Calculated properties

1. wurtzite beryllium monoxide, vacancy-H pair (V(O)–H(i)), Cs-symmetric defect, net charge -1: PBEsol at r2SCAN's lattice average H–Be bond length over 2 bonds to the defect H 1.380 Å